Simulation summary

Heusler HfNi2Al (space group Fm-3m), (110) surface, 4.3 Å film
functional: HSE06
DOS near EF (about ±0.2 eV): 0.686 states/eV per atom

In3NAsSb (space group Cm), (010) surface, 8.2 Å film
functional: MS-PBEl
calculated bandgap: 0.77 eV

IrCr₅ (space group P4/mmm)
functional: SOGGA
DOS near EF (about ±0.2 eV): 1.012 states/eV per atom
spin polarisation of the electronic states near the Fermi level: 5.96 %
highest spin moment of any atom: 0.372 μB

HfCuInSeS₂ (space group P2₁/m)
functional: PBEsol
excess enthalpy over a mechanical mixture of P21/m InCuHfSe₃ and P21/m InCuHfS₃: 11.44 meV/atom

AlHf₂N(112̄0) (space group R3̄m), slab thickness = 4.7 Å
functional: SOGGA
DOS near EF (about ±0.2 eV): 0.488 states/eV per atom

Cu₂AgMg(100) (space group I4̄m2), slab thickness = 9.6 Å
functional: EAM (force field)
specific surface energy: 0.96 J m⁻²

Zr₄N₃(100) (space group I4/mmm), slab thickness = 11.4 Å
functional: r²SCAN+D3(BJ)
WF: 2.69 eV

Ga₇P₆As (space group R3m)
functional: r²SCAN+rVV10
calculated maximum gap around the Fermi energy: 1.567 eV
calculated electronic gap between occupied and empty levels: 1.567 eV